1. alpha-Ga2O3, substitutional indium on the gallium site (InGa), uncharged defects, concentration 1×10^20 cm^-3: PBEsol (partly with r2SCAN force constants) + T-matrix and Boltzmann transport (remark: the same calculation in r2SCAN missed its lab check) average phonon-defect scattering rate at 1.5 THz 0.31 ns⁻¹, average phonon-defect scattering rate at 2 THz 1.2 ns⁻¹, average phonon-defect scattering rate at 3 THz 18 ns⁻¹, average phonon-defect scattering rate at 4 THz 43 ns⁻¹, average phonon-defect scattering rate at 6 THz 24 ns⁻¹, average phonon-defect scattering rate at 8 THz 49 ns⁻¹
2. 3C-SiC (F-43m), substitutional zinc on the carbon site (ZnC), charge state +4, off-site Zn (interstitial–vacancy-like), free-carrier scattering neglected, defect concentration 1×10²⁰ cm⁻³: PBEsol (partly with r2SCAN force constants) + T-matrix and Boltzmann transport (remark: the same calculation in r2SCAN missed its lab check on dopants that give free carriers; the defect's scattering is probably a little low; from a small supercell, whose images affect the defect strongly) average phonon-defect scattering rate at 2 THz 1.5 ns⁻¹, average phonon-defect scattering rate at 3 THz 180 ns⁻¹, average phonon-defect scattering rate at 4 THz 260 ns⁻¹, average phonon-defect scattering rate at 6 THz 130 ns⁻¹, average phonon-defect scattering rate at 8 THz 170 ns⁻¹, average phonon-defect scattering rate at 12 THz 140 ns⁻¹
3. zinc-blende AlAs (F-43m), interstitial Zn, charge +2, no free-carrier scattering, 1e20 defects/cm³: r2SCAN + T-matrix and Boltzmann transport (remark: this method missed its lab check on dopants that give free carriers; the defect's scattering is probably a little low) average phonon-defect scattering rate at 0.5 THz 0.015 ns⁻¹, average phonon-defect scattering rate at 1 THz 0.33 ns⁻¹, average phonon-defect scattering rate at 1.5 THz 3.1 ns⁻¹, average phonon-defect scattering rate at 2 THz 34 ns⁻¹, average phonon-defect scattering rate at 3 THz 82 ns⁻¹, average phonon-defect scattering rate at 4 THz 80 ns⁻¹
4. rocksalt MgO, substitutional nickel on the magnesium site (NiMg), 1×10^20 uncharged defects per cm³, each with 2 unpaired electrons: PBEsol (partly with r2SCAN force constants) + T-matrix and Boltzmann transport (remark: the same calculation in r2SCAN missed its lab check; leaves out scattering by the defect's spin or reorientation) average phonon-defect scattering rate at 2 THz 0.26 ns⁻¹, average phonon-defect scattering rate at 3 THz 1.7 ns⁻¹, average phonon-defect scattering rate at 4 THz 8.5 ns⁻¹, average phonon-defect scattering rate at 6 THz 130 ns⁻¹, average phonon-defect scattering rate at 8 THz 41 ns⁻¹, average phonon-defect scattering rate at 12 THz 40 ns⁻¹
5. wurtzite AlN, substitutional hafnium on the aluminum site (HfAl), 1×10²⁰ cm⁻³ of defects in the +1 charge state, neglecting phonon-carrier scattering: HSE06 (partly with r2SCAN force constants) + T-matrix and Boltzmann transport (remark: the same calculation in r2SCAN missed its lab check on dopants that give free carriers; the defect's scattering is probably a little low) average phonon-defect scattering rate at 2 THz 10 ns⁻¹, average phonon-defect scattering rate at 3 THz 370 ns⁻¹, average phonon-defect scattering rate at 4 THz 420 ns⁻¹, average phonon-defect scattering rate at 6 THz 95 ns⁻¹, average phonon-defect scattering rate at 8 THz 80 ns⁻¹, average phonon-defect scattering rate at 12 THz 75 ns⁻¹
6. alpha-Ge, substitutional boron atom (BGe), 1×10²⁰ cm⁻³ of defects in the -1 charge state, neglecting phonon-carrier scattering: PBEsol (partly with r2SCAN force constants) + T-matrix and Boltzmann transport (remark: the same calculation in r2SCAN missed its lab check on dopants that give free carriers; from a small supercell, whose images affect the defect strongly; the host's gap nearly or wholly closes in this functional) average phonon-defect scattering rate at 0.5 THz 0.013 ns⁻¹, average phonon-defect scattering rate at 1 THz 0.25 ns⁻¹, average phonon-defect scattering rate at 1.5 THz 2.3 ns⁻¹, average phonon-defect scattering rate at 2 THz 17 ns⁻¹, average phonon-defect scattering rate at 3 THz 60 ns⁻¹, average phonon-defect scattering rate at 4 THz 20 ns⁻¹
7. α-Al2O3 (R-3c), Mn on Al's site, charge -1, 5 unpaired electrons, no free-carrier scattering, 1e20 defects/cm³: r2SCAN + T-matrix and Boltzmann transport (remark: this method missed its lab check on dopants that give free carriers; the defect's scattering is probably a little low; leaves out scattering by the defect's spin or reorientation) average phonon-defect scattering rate at 2 THz 0.31 ns⁻¹, average phonon-defect scattering rate at 3 THz 2.2 ns⁻¹, average phonon-defect scattering rate at 4 THz 15 ns⁻¹, average phonon-defect scattering rate at 6 THz 170 ns⁻¹, average phonon-defect scattering rate at 8 THz 99 ns⁻¹, average phonon-defect scattering rate at 12 THz 120 ns⁻¹
8. zincblende BP, substitutional carbon on the phosphorus site (CP), 1×10²⁰ cm⁻³ of defects in the -1 charge state, neglecting phonon-carrier scattering: PBEsol (partly with r2SCAN force constants) + T-matrix and Boltzmann transport (remark: the same calculation in r2SCAN missed its lab check on dopants that give free carriers; from a small supercell, whose images affect the defect strongly) average phonon-defect scattering rate at 1.5 THz 0.014 ns⁻¹, average phonon-defect scattering rate at 2 THz 0.044 ns⁻¹, average phonon-defect scattering rate at 3 THz 0.22 ns⁻¹, average phonon-defect scattering rate at 4 THz 0.71 ns⁻¹, average phonon-defect scattering rate at 6 THz 5.3 ns⁻¹, average phonon-defect scattering rate at 8 THz 26 ns⁻¹
9. wurtzite GaN, substitutional calcium on the gallium site (CaGa), 1×10²⁰ cm⁻³ of defects in the -1 charge state, neglecting phonon-carrier scattering: PBEsol (partly with r2SCAN force constants) + T-matrix and Boltzmann transport (remark: the same calculation in r2SCAN missed its lab check on dopants that give free carriers; the defect's scattering is probably a little low) average phonon-defect scattering rate at 1 THz 0.17 ns⁻¹, average phonon-defect scattering rate at 1.5 THz 0.91 ns⁻¹, average phonon-defect scattering rate at 2 THz 3.1 ns⁻¹, average phonon-defect scattering rate at 3 THz 26 ns⁻¹, average phonon-defect scattering rate at 4 THz 70 ns⁻¹, average phonon-defect scattering rate at 6 THz 18 ns⁻¹
10. rhombohedral ZnInGaO4 (R3m), substitutional gold on the indium site (AuIn), ordered approximant, net defect charge +2 e, 1×10²⁶ defects/m³, e-ph scattering omitted: PBEsol (partly with r2SCAN force constants) + T-matrix and Boltzmann transport (remark: the same calculation in r2SCAN missed its lab check on dopants that give free carriers; the defect's scattering is probably a little low; the change in the bonds probably reaches beyond the atoms calculated; the real, disordered material conducts heat much less well) average phonon-defect scattering rate at 0.5 THz 0.037 ns⁻¹, average phonon-defect scattering rate at 1 THz 0.52 ns⁻¹, average phonon-defect scattering rate at 1.5 THz 2.8 ns⁻¹, average phonon-defect scattering rate at 2 THz 16 ns⁻¹, average phonon-defect scattering rate at 3 THz 46 ns⁻¹, average phonon-defect scattering rate at 4 THz 79 ns⁻¹
11. cubic C (Fd-3m), substitutional chromium atom (CrC), 1×10^20 uncharged defects per cm³, each with 2 unpaired electrons: HSE06 (partly with r2SCAN force constants) + T-matrix and Boltzmann transport (remark: the same calculation in r2SCAN missed its lab check; leaves out scattering by the defect's spin or reorientation; from a small supercell, whose images affect the defect strongly) average phonon-defect scattering rate at 4 THz 1.7 ns⁻¹, average phonon-defect scattering rate at 6 THz 61 ns⁻¹, average phonon-defect scattering rate at 8 THz 270 ns⁻¹, average phonon-defect scattering rate at 12 THz 64 ns⁻¹, average phonon-defect scattering rate at 16 THz 150 ns⁻¹, average phonon-defect scattering rate at 24 THz 120 ns⁻¹
12. zinc-blende GeSi (F-43m), P on Si's site, ordered model, charge +1, no free-carrier scattering, 1e20 defects/cm³: HSE06 (partly with r2SCAN force constants) + T-matrix and Boltzmann transport (remark: the same calculation in r2SCAN missed its lab check on dopants that give free carriers; the real, disordered material conducts heat much less well) average phonon-defect scattering rate at 0.5 THz 0.00024 ns⁻¹, average phonon-defect scattering rate at 1 THz 0.0058 ns⁻¹, average phonon-defect scattering rate at 1.5 THz 0.046 ns⁻¹, average phonon-defect scattering rate at 2 THz 0.23 ns⁻¹, average phonon-defect scattering rate at 3 THz 6.0 ns⁻¹, average phonon-defect scattering rate at 4 THz 5.1 ns⁻¹